Simulation summary

| compound | space group | theory | result | lab value |
|---|---|---|---|---|
| intermetallic Li5AuBi2 | I-42d | r2SCAN+rVV10 | mass density 7.25 g/cm3; energy above the lowest-energy combination of other phases 27 meV atom⁻¹; cohesive energy 2.64 eV atom⁻¹; DOS(EF) 0.00 per eV per atom | - |
| thallium aluminum sulfide TlAlS2 | I4/mcm | r2SCAN+rVV10 | mass density 5.28 g/cm3; energy above the lowest-energy combination of other phases 30 meV atom⁻¹; cohesive energy 4.08 eV atom⁻¹ | - |
| potassium barium tin selenide K2BaSnSe4 | I-42d | PBE | mass density 3.97 g/cm3; cohesive energy 3.36 eV atom⁻¹ | K2BaSnSe4 (trigonal): density 4.142 g/cm³ (single crystal, 153 K, calculated from X-ray cell) |
| P2Pb3S8 | P213 | r2SCAN+rVV10 | mass density 4.78 g/cm3; energy above the lowest-energy combination of other phases -10 meV atom⁻¹; cohesive energy 3.69 eV atom⁻¹ | density 4.788 g/cm³ (cubic, X-ray density) |